PBEsol gives Pb<sub>4</sub>SrTe<sub>5</sub> (R-3m) (-1.6% biaxial strain in the (0001) plane) an electron effective mass of 0.15 m_e.